- AlN (aluminum nitride), Al-site Pt (PtAl), charge +1, spin 1, about C3v symmetry, nucleus: Al with 4 N at 1.88 to 1.90 Å, 5.39 Å from the atom with the most spin, mean of 3 alike: HSE06 ²⁷Al quadrupolar coupling constant 1.90 MHz, EFG asymmetry parameter η 0.06, local spin population from Voronoi analysis -0.001 electrons